DFT results

HISS gives a (100) film of MgBiS2Br (about 13 Å thick (on the ordered crystal's own axes), with Sb for the outermost Bi) a calculated smallest direct gap of 2.340 eV.

HSE06 hybrid DFT predicts that AlInPSb (space group P3m1, #156) has a calculated smallest direct gap of 0.460 eV and a hole mass (harmonic mean over directions) of 0.205 m_e.